C_i in rhombohedral bismuth telluride (growth conditions chosen to minimise the dopant's formation energy, C chemical potential 0 eV referenced to the element) was studied in r²SCAN+rVV10 with HSE06 band edges (remark: a lower state may be missing; not checked against measurements), where its energy of formation for net charge +4 with the electron chemical potential at the VBM equals 3.60 eV, its energy of formation for net charge +3 with the electron chemical potential at the VBM equals 3.71 eV, its energy of formation for net charge +2 with the electron chemical potential at the VBM equals 3.86 eV, its energy of formation for net charge +1 with the electron chemical potential at the VBM equals 4.44 eV, its energy of formation for net charge 0 with the electron chemical potential at the VBM equals 4.86 eV and its energy of formation for net charge -1 with the electron chemical potential at the VBM equals 4.99 eV.
Within LAK on r²SCAN geometries, an O atom (neighbours In at 2.15 Å (which has 6 O), In at 2.18 Å (5 O), In at 2.23 Å (4 O), In at 2.43 Å (5 O); 2.9 Å from the defect) at an O vacancy (charge +1; the missing O was bonded to 3 In; nearest metals In at 1.9 Å, In at 2.0 Å, In at 2.9 Å, In at 3.6 Å and In at 3.7 Å) in glassy In2O3 (remark: not checked against measurements; a learned potential made the glass; it may ionize in a larger cell; this form is never the stable one in HSE06) is found to have an isotropic ¹⁷O hyperfine constant a_iso of -47.5 MHz, a ¹⁷O hyperfine tensor eigenvalue closest to zero of -39.0 MHz, a principal value of A(¹⁷O) with the second-largest magnitude of -39.2 MHz and a largest-magnitude principal value of the ¹⁷O hyperfine tensor of -64.4 MHz.
An O atom (in C2H2F3O2; bonded to H and C) of reacted CF3COOH (turned into C2H2F3O2 (with H from the slab, on Ru)) on H/Ru(0001) (1 ML, fcc hollow) (coverage = 0.99/nm2) was studied in PBEsol ΔSCF on r²SCAN+rVV10 geometries (remark: not checked against measurements; other products may be lower), where its O 1s BE shift (adsorbate-free surface WF added, ref. O bound to H and C in CF3COOH gas) equals -3.24 eV.
P adsorbed on Al/Ir-terminated IrAl(110) (P areal density 2.0 nm⁻², minimum-energy site) was studied in RPBE on rescaled rev-vdW-DF2 geometries (remark: the same calculation in rev-vdW-DF2 missed its lab check on pure metals), where its Ead of P with μ_P = E(PH3) − (3/2) E(H2) (gas-phase molecules, negative if exothermic) equals -0.75 eV.
A Zn atom (bonded to 4 O; 3.84 Å from the defect) at an O vacancy holding two H (charge 0; as two H on metals; the missing O was bonded to 1 Ga and 3 Zn; nearest metals Ga at 1.9 Å, Zn at 2.0 Å, Zn at 2.0 Å, Zn at 2.3 Å and Ga at 3.4 Å) in amorphous In-Ga-Zn-O (In:Ga:Zn = 1:3:6) was studied in r²SCAN (remark: such values missed their lab check; a learned potential made the glass; the sign means little, as η is near 1), where its ⁶⁷Zn quadrupolar coupling constant C_Q equals 21.7 MHz and its EFG asymmetry parameter η equals 0.96.
gaseous TaF5(NHMe2) (name: (dimethylamine)pentafluorotantalum) was studied in B2GP-PLYP-D3(BJ)//ωB97X-D3(BJ) (remark: not checked against measurements), where its vertical ionization energy equals 11.86 eV, its adiabatic IE to a weakly bound cationic complex of fragments equals 9.29 eV, its adiabatic electron affinity equals 0.33 eV and its vertical photodetachment energy of the anion equals 1.05 eV.
Within scalar-relativistic r²SCAN, an isolated pair of neutral Br and Ba atoms (lowest electronic state found) is found to have a ΔE from the lowest to the next-lowest electronic configuration found at R = 1 Å of 0.42 eV, a ΔE from the lowest to the next-lowest electronic configuration found at R = 1.1 Å of 0.03 eV, a ΔE from the lowest to the next-lowest electronic configuration found at R = 1.2 Å of 0.69 eV, a ΔE from the lowest to the next-lowest electronic configuration found at R = 1.4 Å of 0.13 eV, a ΔE from the lowest to the next-lowest electronic configuration found at R = 1.5 Å of 0.20 eV and a ΔE from the lowest to the next-lowest electronic configuration found at R = 1.6 Å of 0.39 eV.
wurtzite AlN doped with 12.5% B on the cation sites (fully relaxed, single Al42B6N48 SQS, single domain) was studied in LDA (remark: not checked against measurements), where its 33 component of the piezoelectric stress tensor e equals 1.50 C m⁻², its 31 component of the piezoelectric stress tensor e equals -0.60 C m⁻², its 15 component of the piezoelectric stress tensor e equals -0.27 C m⁻² and its effective piezoelectric stress coefficient e31,f of a clamped film equals -1.05 C m⁻².
Within HSE06 on r²SCAN geometries, an O vacancy holding one H (charge 0; as H on metal; the missing O was bonded to 1 In, 1 Ga and 1 Zn; nearest metals In at 1.9 Å, Zn at 2.1 Å, Ga at 2.3 Å, In at 3.3 Å and In at 3.4 Å) in amorphous In-Ga-Zn-O (In:Ga:Zn = 2:3:1) (remark: not checked against measurements; a learned potential made the glass; it may ionize in a larger cell; this form is never the stable one in HSE06) is found to have a standard deviation of the full EPR spectrum due to In, Ga and H hyperfine splittings of 142.5 mT, a residual In, Ga and H hyperfine-induced ESR width without the dominant nucleus (SD of the full spectrum about its centre) of 35.8 mT and a spin PR (fraction of the ~170-atom supercell) of 0.021.
Within r²SCAN+rVV10, the band of the Si-O stretch of OH bonded to Si (mixed with the motion of the slab's own bonds; the higher in wavenumber of 2 such; 5 modes per cell) on α-quartz SiO2(10-10) with 7.6 vicinal silanols per nm² (in-plane cell area of 1.3 nm²) (remark: not checked against measurements) is found to have an integrated IR absorption intensity per cell, polarised along the surface normal of 420 km/mol.
the aqueous half-reaction [PtCl(OH)3(H2O)2] + 2 H⁺ + 2 e⁻ ⇌ [PtCl(OH)(H2O)2] + 2 H2O was studied in PBE0-D3(BJ)/SMD//B3LYP-D4 with 12 explicit outer waters (remark: the method's mean absolute error on like measurements is 0.19 V), where its standard half-cell reduction potential versus SHE equals 0.91 V.
the reaction Co(cyclo[CCHCHCHCH])(Cp)* → Co(Cp)* + cyclo[CCHCHCHCH]* on Co(0001) was studied in harmonic transition-state theory on optB88-vdW//rev-vdW-DF2 (remark: the same calculation in rev-vdW-DF2 missed its lab check on barriers; the saddle has no imaginary mode on a rigid slab), where its log10 of the forward rate constant in s⁻¹ at 200 °C equals 5.3, its log10 of the forward rate constant in s⁻¹ at 300 °C equals 6.7, its log10 of the forward rate constant in s⁻¹ at 400 °C equals 7.6 and its log10 of the backward rate constant in site⁻¹ s⁻¹ at 300 °C and unit coverages equals 11.4.
*CH2CHCH → *CH2CHC + *H over Ir(111) was studied in harmonic transition-state theory on r²SCAN+rVV10//rev-vdW-DF2 (remark: the same calculation in rev-vdW-DF2 missed its lab check on barriers), where its log10 of the forward rate constant in s⁻¹ at 200 °C equals 11.2, its log10 of the forward rate constant in s⁻¹ at 300 °C equals 11.5, its log10 of the forward rate constant in s⁻¹ at 400 °C equals 11.8 and its log10 of the backward rate constant in site⁻¹ s⁻¹ at 300 °C and unit coverages equals 8.5.
Within ωB97M-V//r²SCAN+rVV10 with a CCSD(T) cluster correction, the etch step (*N)2(*NH)SiF + HCOOH(g) → (*N)2SiF(OCHO)···*NH2 (HCOOH adding across the Si-N back bond (to *NH)) on β-Si3N4(0001) with 6.0 NH2 and 6.0 NH per nm² (1.50 nm² cell) (remark: not checked against measurements) is found to have an adsorption energy E_ads prior to reaction, with negative values for exothermic adsorption of -0.61 eV and a product energy with respect to the separated reactants of 0.54 eV.
interstitial oxygen near the interface between amorphous SiO2 and the underlying amorphous InGaZnO4 (6.2 Å into the amorphous InGaZnO4 from interface 2, bonded to 1 In + 1 O + 1 Zn at charge +2, bonded to 2 Ga + 1 In + 1 Zn at charge -2, Fermi level at the VBM of amorphous InGaZnO4, against O2 molecules) was studied in HSE06 (remark: one site in one model; not checked against measurements), where its formation energy (q = +1) equals 0.17 eV and its formation energy (q = -1) equals 3.73 eV.
gas-phase InF(OH)⁺ production via e⁻ + InF(OH)2 → InF(OH)⁺ + OH + 2e⁻ was studied in PBE0-D3(BJ)//ωB97X-D3(BJ) (remark: not checked against measurements), where its 0 K thermochemical threshold energy equals 11.66 eV.
Within optB88-vdW//rev-vdW-DF2, the SiClF(a) → SiF(a) + Cl(a) step on the C49-TiSi2(021) slab terminated by Si (bulk cell with a < c < b) (remark: the same calculation in rev-vdW-DF2 missed its lab check) is found to have a forward activation barrier from the adsorbed reactant of 0.56 eV.
Within r²SCAN+rVV10, the band of the antisymmetric C-H stretch of CH3 bonded to Si (6 modes per cell) at the reacting site after the step Si-H* + SiMe3(NMe2) → Si-SiMe3* + HNMe2 on 2×1-reconstructed (100) face of silicon with one hydrogen atom chemisorbed on every dimer atom (in-plane cell area of 1.2 nm²) (remark: not checked against measurements; this method's intensities are noisy on Si and Ge, and weak ones by twofold or more; the product may have lower forms) is found to have an integrated IR absorption intensity per cell, polarised along the surface normal of 14 km/mol.
Within rev-vdW-DF2//r²SCAN+rVV10, the ligand transfer O* + MoF6 → O-MoF5* + F*, which hands F to a top Al atom (originally bonded to 3 O) on clean (0001) facet of α-Al2O3 (surface area of 1.37 nm² per cell) (remark: not checked against measurements; other bonds change too) is found to have a product energy with respect to the separated reactants of -4.00 eV.
Within LAK + Boltzmann transport with a constant relaxation time, Ta3Sn in Pm-3n (r2SCAN structure) (remark: the same calculation in r2SCAN missed its lab check on Hall coefficients for a constant mean free path) is found to have an initial slope dρ_H/dB of the ordinary Hall resistivity at 295 K (negative if electron-like) of 4.70 ×10⁻¹⁰ m³/C.
the gas-phase reaction WF5(NEtMe) → WF5 + NEtMe was studied in PBE0-D3(BJ) (remark: not checked against measurements), where its BDE_298 equals 293.3 kJ mol⁻¹ and its entropy change of the reaction at 298 K and 1 bar equals 204 J/(mol K).
a free-standing HfO2 slab (parent phase: monoclinic P21/c, orientation: (010), cation layers: 6) (H2O adsorbed on both faces, 3 per 26 Å² on each) was studied in r²SCAN+rVV10 (remark: not checked against measurements), where its surface relaxation of the metal-layer spacing d_1,2 compared with the bulk crystal (first layer outermost, mean of both surfaces) equals 0.2 %, its surface relaxation of the metal-layer spacing d_2,3 compared with the bulk crystal (first layer outermost, mean of both surfaces) equals 0.1 % and its surface relaxation of the metal-layer spacing d_3,4 compared with the bulk crystal (first layer outermost, mean of both surfaces) equals 0.0 %.
The reaction Ag(CF3COO)* → Ag vacancy + Ag(CF3COO)(g) at a top Ag atom (originally bonded to 4 Cl) on AgCl(100) surface (surface area of 1.81 nm² per cell) was studied in HSE06-D3(BJ)//r²SCAN+rVV10 (remark: not checked against measurements; the whole slab distorted, so it may not be the real surface), where its desorption energy of the etching product equals 2.55 eV.
Within optB88-vdW//rev-vdW-DF2, the reaction MoOCl4* + SiH3* → MoOCl3* + SiH3Cl* on Mo/Si-terminated tetragonal MoSi2(110) (remark: this method puts whole depositions too far uphill) is found to have a ΔE_rxn (species adsorbed separately) of -0.61 eV.